r2SCAN on r2SCAN+rVV10 geometries run on carbon-doped oxide (SiCOH) with two CH3 for every three Si (amorphous Si₂₇C₁₈O₄₅H₅₄ model), one Kr atom, deepest energy well in a single cell, centered 2.87 Å from the closest atom of the undisturbed matrix, with a closest contact of 2.97 Å between Kr and H (remark: not checked against measurements; the glass is a bond-switching model) finished: solution energy (relative to the free gas, negative if bound) = -0.05 eV
r2SCAN+rVV10//rev-vdW-DF2 run on Mo(cyclo[C(CH2)CHCHCHCHCH])(PhMe) adsorbed on Mo(110) (remark: the same calculation in rev-vdW-DF2 missed its lab check) finished: formation energy, ΔE_form, using solid Mo, CH₄ gas and H₂ gas as references = 11.60 eV